DFT results

## V2Zr2CN3 (Cmmm, orthorhombic)
r2SCAN meta-GGA results
electronic density of states near the Fermi level (within about 0.2 eV): 0.477 states/eV per atom

## Au2Nb3 (I4/mmm, tetragonal)
r2SCAN+D3(BJ) results
electronic density of states near the Fermi level (within about 0.2 eV): 0.642 states/eV per atom

## RuMnTe4 (P2/m)
r2SCAN+rVV10 results
electronic density of states near the Fermi level (within about 0.2 eV): 0.602 states/eV per atom
spin polarization around the Fermi energy: -10.80 %
largest local magnetic moment (spin contribution): 3.652 μ_B

## PtNb7 (I4/mmm, tetragonal)
DFT (PBEsol) results
electronic density of states near the Fermi level (within about 0.2 eV): 0.792 states/eV per atom
Voigt–Reuss–Hill shear modulus: 70.01 GPa
VRH Young's modulus: 188.3 GPa
c11: 286.8 GPa
c12: 171.9 GPa
c13: 147.8 GPa